According to DFT-r2SCAN, tantalum nitride (TaN) in P-62m (ε-phase structure, in tension along [0001], other stresses relaxed) (remark: past the first instability in r2SCAN) has a smallest Christoffel matrix eigenvalue ρv² over all directions at 20% tensile strain of 39.7 GPa, a smallest Christoffel matrix eigenvalue ρv² over all directions at 22.5% tensile strain of -6.5 GPa, a smallest Christoffel matrix eigenvalue ρv² over all directions at 25% tensile strain of -59.9 GPa and a smallest Christoffel matrix eigenvalue ρv² over all directions at 27.5% tensile strain of -28.1 GPa.